First-principles data

- TiNbIn (P63/mmc): DFT (PBEsol) logarithmic average phonon frequency ω_log 17.5 meV, product λ⟨ω²⟩ of EPC constant and mean square phonon frequency 143 meV²
- trigonal NaAl2Si2 (P-3m1): DFT (PBEsol) logarithmic average phonon frequency ω_log 15.6 meV, λL (clean limit) 61 nm, ξ0 (clean limit) 877 nm, product λ⟨ω²⟩ of EPC constant and mean square phonon frequency 243 meV²
- rhombohedral Li2Zr2P3 (R-3m): DFT (PBEsol) logarithmic average phonon frequency ω_log 20.7 meV, λL (clean limit) 66 nm, ξ0 (clean limit) 2421 nm, product λ⟨ω²⟩ of EPC constant and mean square phonon frequency 241 meV²
- La2SI (R-3m): DFT (PBEsol) logarithmic average phonon frequency ω_log 10.4 meV, λL (clean limit) 61 nm, ξ0 (clean limit) 454 nm, superconducting gap variation over the Fermi surface 57 %, product λ⟨ω²⟩ of EPC constant and mean square phonon frequency 103 meV²
- Nb3AuB4 (P-6m2): DFT (PBEsol) logarithmic average phonon frequency ω_log 21.5 meV, λL (clean limit) 51 nm, ξ0 (clean limit) 109 nm, superconducting gap variation over the Fermi surface 55 %, product λ⟨ω²⟩ of EPC constant and mean square phonon frequency 847 meV²
- tetragonal BaPdPtIn2 (I4mm): DFT (PBEsol) logarithmic average phonon frequency ω_log 7.9 meV, λL (clean limit) 45 nm, ξ0 (clean limit) 3071 nm, product λ⟨ω²⟩ of EPC constant and mean square phonon frequency 45 meV²
- tetragonal Hf2Nb4Ag (I4/mmm): DFT (PBEsol) logarithmic average phonon frequency ω_log 13.2 meV, λL (clean limit) 55 nm, ξ0 (clean limit) 37 nm, superconducting gap variation over the Fermi surface 48 %, product λ⟨ω²⟩ of EPC constant and mean square phonon frequency 248 meV²
- cubic NaMgPdH6 (F-43m): DFT (PBEsol) logarithmic average phonon frequency ω_log 45.3 meV, λL (clean limit) 77 nm, ξ0 (clean limit) 2 nm, superconducting gap variation over the Fermi surface 11 %, product λ⟨ω²⟩ of EPC constant and mean square phonon frequency 12829 meV²
- InP3 (R-3m): DFT (PBEsol) logarithmic average phonon frequency ω_log 20.4 meV, product λ⟨ω²⟩ of EPC constant and mean square phonon frequency 193 meV², μ₀H_c(0 K) 0 mT
- cubic ZrTiAl6 (Fm-3m): DFT (PBEsol) logarithmic average phonon frequency ω_log 25.3 meV, λL (clean limit) 37 nm, ξ0 (clean limit) 4297 nm, product λ⟨ω²⟩ of EPC constant and mean square phonon frequency 281 meV²
- cubic Na2AgSn (F-43m): DFT (PBEsol) logarithmic average phonon frequency ω_log 8.0 meV, λL (clean limit) 46 nm, ξ0 (clean limit) 4751 nm, product λ⟨ω²⟩ of EPC constant and mean square phonon frequency 41 meV²
- trigonal YBeBr (P-3m1): DFT (PBEsol) logarithmic average phonon frequency ω_log 19.4 meV, λL (clean limit) 94 nm, ξ0 (clean limit) 69 nm, superconducting gap variation over the Fermi surface 20 %, product λ⟨ω²⟩ of EPC constant and mean square phonon frequency 647 meV²
- A15 Nb3Si (Pm-3n): DFT (PBEsol) logarithmic average phonon frequency ω_log 18.0 meV, λL (clean limit) 76 nm, ξ0 (clean limit) 6 nm, superconducting gap variation over the Fermi surface 48 %, product λ⟨ω²⟩ of EPC constant and mean square phonon frequency 589 meV²
- hexagonal Na2B3C3 (P-62m): DFT (PBEsol) logarithmic average phonon frequency ω_log 50.0 meV, λL (clean limit) 61 nm, ξ0 (clean limit) 11 nm, superconducting gap variation over the Fermi surface 149 %, product λ⟨ω²⟩ of EPC constant and mean square phonon frequency 4459 meV²
- SrLuAu4 (P4/mmm): DFT (PBEsol) logarithmic average phonon frequency ω_log 8.1 meV, product λ⟨ω²⟩ of EPC constant and mean square phonon frequency 25 meV²
- rhombohedral BaCu2Ga (R-3m): DFT (PBEsol) logarithmic average phonon frequency ω_log 8.3 meV, λL (clean limit) 48 nm, ξ0 (clean limit) 606 nm, superconducting gap variation over the Fermi surface 58 %, product λ⟨ω²⟩ of EPC constant and mean square phonon frequency 62 meV²